| Compound | Space group | Theory | Remark | E$_{form}$ [eV/atom] | observed |
|---|---|---|---|---|---|
| hexagonal GeSb$_{2}$Te$_{4}$ | - | optB88-vdW | doubtful: it includes the strain energy of another functional's geometry | 0.00 | formation enthalpy = -79.14 kJ/mol (layered tetradymite-like, 298 K, silver-saturated, extrapolated from 455-505 K, EMF of galvanic cells) |
| ordered Ti$_{0.5}$Hf$_{0.5}$Ge | P$\bar{6}$m2 | LDA | - | -0.47 | - |
| InGa$_{2}$P$_{2}$As | P3m1 | PET-MAD-S 1.6 (machine-learned potential) | - | -0.40 | - |
| AgAlNCl | R3m | PBE+D3(BJ) | - | 0.18 | - |
| Ta3V7Ge6 | P-62m | SevenNet-0 (machine-learned potential) | - | -0.38 | - |
| CdZn$_{5}$S$_{6}$ | P3m1 | PBE+D3 | - | -0.88 | - |
| Ba$_{2}$TiSnO$_{6}$ | P4mm | r2SCAN | doubtful: it includes the strain energy of another functional's geometry | -2.95 | - |
| Sn6SiC5 | Cm | r2SCAN | - | 0.92 | - |
| BaSrTi$_{2}$O$_{6}$ | P4/mmm | PW91 | - | -3.33 | - |
| HgZnCrO$_{4}$ | P4$_{3}$22 | PBE+U | - | -1.49 | - |
| HfTa$_{5}$C$_{6}$ | P$\bar{3}$m1 | WC | doubtful: it includes the strain energy of another functional's geometry | -0.74 | - |
| cubic SrRuO3 | Pm-3m | PBEsol | - | -1.85 | - |
| TiAl3-type NbGa$_{3}$ | - | PET-MAD-S 1.6 (machine-learned potential) | - | -0.35 | - |
| PbHfH$_{6}$ | R$\bar{3}$m | PET-OMat-S (machine-learned potential) | - | 0.12 | - |
| GeSSe | P3m1 | PBE+D3(BJ) | - | -0.25 | - |
| MgZn$_{2}$S$_{3}$ | P3m1 | MACE-MPA-0 (machine-learned potential) | - | -1.01 | - |
| AlN | P-6m2 | RPBE | - | -0.60 | AlN (P63mc): formation enthalpy = -318 kJ/mol, or -1.648 eV/atom (298.15 K) |
| CsNdTi2O6 | P4/mmm | MACE-MPA-0 (machine-learned potential) | - | -3.01 | - |
| Ti$_{4}$In$_{2}$NO | P$\bar{3}$m1 | PBEsol | - | -1.32 | - |
| TaNbS5 | Pm | rSCAN | doubtful: it includes the strain energy of another functional's geometry | -0.73 | - |
| NbTiCoSi2 | I-4m2 | PET-OMat-S (machine-learned potential) | - | -0.38 | - |
| Ba$_{3}$ZrOsO$_{7}$ | I4mm | optB88-vdW | doubtful: it includes the strain energy of another functional's geometry | -2.95 | - |
| Sr$_{2}$HfTaO$_{6}$ | P4/mmm | LAK | doubtful: it includes the strain energy of another functional's geometry | -3.44 | - |
| ScZn$_{2}$Se$_{3}$F | P$\bar{6}$m2 | PET-MAD-S 1.6 (machine-learned potential) | - | -1.51 | - |
| KScTi$_{2}$O$_{6}$ | P4/mmm | r2SCAN | - | -3.08 | - |
| Pt2CuPb | Fm-3m | PET-MAD-S 1.6 (machine-learned potential) | - | -0.02 | - |
| ordered Hf$_{1.5}$Zr$_{0.5}$N | Cc | r2SCAN+D3(BJ)-ATM | doubtful: it includes the strain energy of another functional's geometry | -1.40 | - |
| HgMnTe$_{2}$ | Cm | r2SCAN | - | -0.39 | - |
| La3LuO6 | R-3 | WC | doubtful: it includes the strain energy of another functional's geometry | -3.52 | - |
| Pt$_{3}$NiGe$_{2}$Si$_{2}$ | Pm | PBE | - | -0.52 | - |
| IrCo$_{7}$ | P$\bar{6}$m2 | PBEsol | - | 0.06 | - |
| PtPdBr$_{8}$ | Imm2 | RPBE | - | -0.34 | - |